Computed values

When Ca1 Ni1 O3 (space group P6₃22) is calculated with r2SCAN meta-GGA, the incompressibility is 121 GPa.
When O8 Te1 V2 Zn1 (space group P2₁/c) is calculated with r2SCAN+U, the incompressibility is 44 GPa.
When BaSr11Fe8O24 (space group C2/m) is calculated with r2SCAN+U, the incompressibility is 120 GPa.
When Cu1 Ge1 O5 Si1 (space group Pnma) is calculated with r2SCAN+U+rVV10, the incompressibility is 74 GPa.
When Ca3Cd8 (space group Immm) is calculated with r2SCAN meta-GGA, the incompressibility is 42 GPa.
We ran r2SCAN meta-GGA on Ag4 As1 Hg4 O16 V3 (space group Pm) and found that its incompressibility is 46 GPa.
We ran r2SCAN meta-GGA on Cd4 Hg1 O5 (space group I4/m) and found that its incompressibility is 146 GPa.
When Ca1 Ga1 Ge1 La1 Te2 (space group R3̄m) is calculated with r2SCAN meta-GGA, the incompressibility is 23 GPa.
We ran r2SCAN+rVV10 on CuAu-ordered copper aluminum disulfide and found that its incompressibility is 93 GPa. Experimentally, CuAlS2 (chalcopyrite, I-42d) has a bulk modulus of 94 GPa.
We ran r2SCAN meta-GGA on TiNb2Co2NiSi3 (space group P21/c) and found that its incompressibility is 217 GPa.
When As3 O15 Ta2 V1 (space group P2/c) is calculated with r2SCAN+D4, the incompressibility is 75 GPa.
We ran r2SCAN+rVV10 on Hg2 Rh1 (space group P4/mmm) and found that its incompressibility is 113 GPa.